DFT results

| formula | symmetry | case | method | remark | result |
|---|---|---|---|---|---|
| Au2Cu2Pd | No. 12 | - | r2SCAN | - | mean Cu–neighbor distance (12 nearest neighbors) 2.747 Å; mean Au–neighbor distance (12 nearest neighbors) 2.762 Å |
| Cd2OTe | No. 122 | - | HSE06 | - | calculated band gap 0.46 eV |
| Ca2GeO4 | No. 70 | - | PBEsol | - | elastic-constant Debye temperature TD 471.8 K |
| GeTe2(1 1 0) | No. 122 | thickness t = 12.4 Å | SCAN | - | ionization potential (IP) 5.13 eV |
| ordered NaBr0.2I0.8(1 1 0) | No. 139 | thickness t = 12.7 Å | optPBE-vdW | - | calculated minimum direct band gap 3.708 eV |
| AlGa5P4As2(0 1 0) | No. 8 | thickness t = 17.5 Å | HISS+SOC | - | ionization potential (IP) 5.95 eV |
| CuPtBa2 | No. 160 | rubidium dopant on a barium site (Rb(Ba)) (site 1 of 2), substituted fraction x = 1/14 | r²SCAN+SOC | doubtful: it includes the strain energy of another functional's geometry | substitution energy E_sub 1.00 eV |
| Cu9Ag2AlNi3 | No. 8 | - | HISS | - | magnetization M 0.18 μB per atom |
| A15 Cr3Rh | Pm-3n | - | HSE12 | - | D(E) averaged from about 0.4 eV below to about 0.4 eV above EF 0.727 states/eV per atom |
| Ti3Zr3Ge2Si(10-10) | No. 189 | thickness t = 18.2 Å | HISS | - | WF 3.47 eV |
| Pd5La2Ge2 | No. 123 | neutral palladium-on-germanium antisite (Pd(Ge)), relative to the pure elements, supercell of 36 atoms | r2SCAN | - | ΔEf 0.27 eV |
| Al5InN3As3 | No. 8 | - | SevenNet-0 (machine-learned potential) | - | formation energy from the elements -0.46 eV atom⁻¹ |
| BiScO3(1 0 0) | No. 62 | thickness t = 8.8 Å | r²SCAN+D3(BJ)-ATM | - | EA 3.17 eV |
| Co5Ge3(10-11) | No. 193 | thickness t = 5.6 Å | HSE06 | doubtful: it includes the strain energy of another functional's geometry | γ_surf 1.09 J m-2 |
| GaPd3Ca2 | No. 166 | neutral gallium-on-palladium antisite (Ga(Pd)), periodic cell with 24 atoms | AM05 | - | D(E) averaged from about 0.4 eV below to about 0.4 eV above EF 0.427 states/eV per atom |
| AgAu8Pd2(0 0 1) | No. 12 | thickness t = 12.3 Å | PET-MAD-S 1.6 (machine-learned potential) | - | γ_surf 1.29 J m-2 |